WO3 (Pm-3m), +0.5% biaxial strain in the (001) plane / GW (G0W0 from PBE) / theoretical energy band gap 1.02 eV [lab value: unstrained WO3 (γ, monoclinic I): band gap = 2.6 eV (298 K)]